{"formula": "TaNbO3F4", "sg": "#4", "xc": "r2SCAN+rVV10", "volume [Å³ per atom]": 12.8}
{"formula": "NaLa3I4", "sg": "P63mc", "xc": "r2SCAN+rVV10", "volume [Å³ per atom]": 33.3}
{"formula": "Cs4Ge9", "sg": "#107", "xc": "r2SCAN meta-GGA", "volume [Å³ per atom]": 37.0}
{"formula": "YbCuBi", "sg": "#194", "xc": "r2SCAN meta-GGA", "volume [Å³ per atom]": 23.8}